Simulation summary

Calculations on Zr₂Cu₇ (space group C2/m, No. 12) with DFT (r2SCAN) yield a shear modulus of 52.5 GPa, a Young's modulus of 141 GPa, a Poisson ratio of 0.34, a density of 8.42 g/cm³, a hydrostatic bulk modulus of 151 GPa and a universal anisotropy index of 0.97.
With r2SCAN+rVV10, we obtain for C₁₁H₁₀BF₂IN₂ (space group P-1, No. 2) a quadrupole coupling size (I) of 1831 MHz and a highest NQR line (I) of 549 MHz.